formula & symmetry & system & method & result \\
\hline
AlAs$_{3}$In$_{5}$N$_{3}$ & P31m, #157 & - & BLYP & D(E) averaged from about 0.4 eV below to about 0.4 eV above E$_{F}$ 0.221 states/eV per atom \\
Ba$_{3}$In$_{2}$O$_{9}$W & P$\bar{3}$m1, #164 & $\mathrm{In_{Ba}}^{0}$ (site 2 of 2), simulation box of 45 atoms & HSE06 & calculated largest energy gap near the Fermi level 1.752 eV; calculated energy gap between occupied and unoccupied states 1.752 eV; net magnetic moment of the simulation cell (spin only) 1 Bohr magnetons; maximum spin magnetic moment on a single atom 0.207 Bohr magnetons \\